Calculated properties

[ωB97M-V//PBE0-D3(BJ)] gas-phase reaction Zr(nPr)(OMe)3 → ZrH(OMe)3 + propene (remark: not checked against measurements): activation enthalpy at 298 K (one step) = 125.7 kJ/mol, Gibbs energy of activation at 298 K and 1 bar (one step) = 129 kJ/mol, Gibbs energy of activation at 500 K and 1 bar (one step) = 131 kJ/mol, Gibbs energy of activation at 700 K and 1 bar (one step) = 132 kJ/mol
[ωB97M(2)//PBE0-D3(BJ)] the gas-phase reaction Al(EtCp) → Al(CH3) + cyclo[C(CH2)CHCHCHCH] (remark: the same calculation in ωB97M-V missed its lab check on main-group barriers): activation enthalpy at 298 K (one step) = 277.3 kJ/mol
[PBE0-D3(BJ)//ωB97X-D3(BJ)] gas-phase reaction HfCpCl3 + Si(NH2)4 → Hf(NHSi(NH2)3)Cl3 + CpH, second reactant: a molecular model of an amino group; surface modeled: silicon nitride (remark: not checked against measurements; another of the model's groups binds in the highest saddle, which may lie too low): activation enthalpy at 298 K (from separated reactants, singlet path) = 40.5 kJ/mol
[CCSD(T)//PBE0-D3(BJ)] gas-phase reaction AlH2(acac) → AlH(CH3C(O)CHC(CH2)O) + H2, acac: acetylacetonate (remark: the same calculation in ωB97M-V missed its lab check on main-group barriers): activation enthalpy at 298 K (one step) = 193.2 kJ/mol
[PBE0-D3(BJ)//ωB97X-D3(BJ)] MoO2Cl2 + NH3 → MoO(NH2)(OH)Cl2 (addition, gas phase) (remark: not checked against measurements): activation enthalpy at 298 K (from separated reactants, singlet path) = 85.9 kJ/mol
[ωB97M-V//PBE0-D3(BJ)] gas-phase reaction ZnH(NEt2) → ZnH(NHEt) + C2H4 (remark: not checked against measurements): activation enthalpy at 298 K (one step) = 272.1 kJ/mol, Gibbs energy of activation at 298 K and 1 bar (one step) = 270 kJ/mol, Gibbs energy of activation at 500 K and 1 bar (one step) = 268 kJ/mol, Gibbs energy of activation at 700 K and 1 bar (one step) = 266 kJ/mol
[CCSD(T)//ωB97X-D3(BJ)] abstraction MoO2Cl2(g) + CH3(g) → MoO2Cl(g) + CH3Cl(g) (remark: the same calculation in ωB97M-V missed its lab check on activation energies; its basis overbinds saddles with such heavy atoms, so the barrier is probably too low): activation enthalpy at 298 K (from separated reactants, doublet path) = 70.6 kJ/mol
[r²SCAN-D4//ωB97X-D3(BJ)] gas-phase reaction HfCp2Cl2 + C6H5OH → Hf(OC6H5)Cp2Cl + HCl, second reactant: a molecular model of a phenolic hydroxyl; surface modeled: an oxidised carbon mask, or a resist (remark: not checked against measurements; the saddle lies below the separated products): activation enthalpy at 298 K (from separated reactants, singlet path) = 17.5 kJ/mol